ErCoSi (space group P4/nmm, tetragonal) | DFT (PBEsol) | formation energy -0.75 eV/atom